DFT results

VW₁₁O₃₃ [P1, #1]; r²SCAN (remark: the magnetic order is undecided); net magnetization: 0.01 μ_B/atom
TaNb₂AuC₂S [R3m, #160]; r²SCAN; net magnetization: 0.00 μ_B/atom
Li₂La₂Ge₃ [Cmcm, #63]; r²SCAN; net magnetization: 0.00 μ_B/atom
magnetoplumbite-type SrAl₁₂O₁₉; r²SCAN; net magnetization: 0.00 μ_B/atom
Ta₂Co₃Si [R-3m, #166]; r²SCAN (remark: the magnetic order is undecided); net magnetization: 0.19 μ_B/atom
KTi₄SiO₂Te₂ [P4/mmm, #123]; r²SCAN; net magnetization: 0.00 μ_B/atom
MnPd12Bi3 [P4/mmm]; r²SCAN (remark: the magnetic order is undecided); net magnetization: 0.31 μ_B/atom
ZrW₂O₈ [C2, #5]; r2SCAN+rVV10; net magnetization: 0.00 μ_B/atom